bare Co(0001), surface Co atom (bonded to H and 9 Co; level with the adsorbate-free surface's top heavy atom; one of 3 alike) beside reacted HI (split into I (on Co) and H (on Co)), coverage 1.19 per nm² / PBEsol ΔSCF on r2SCAN+rVV10 geometries (remark: its lab check passed, but had no case like this; its calibration, in a metal, may not carry over; other products may be lower; about the mean of a spin-split line) / core-level Co 2p3/2 binding energy (from the Fermi level, calibrated to one measured line): 778.19 eV